ZrTaNbMoS<sub>8</sub> in Pmm2, No. 25 by optB86b-vdW (remark: doubtful: it includes the strain energy of another functional's geometry) → ZrTa<sub>2</sub>MoS<sub>8</sub>–ZrNb<sub>2</sub>MoS<sub>8</sub> mixing energy (Pmm2 endmembers as reference) 2.080 meV/atom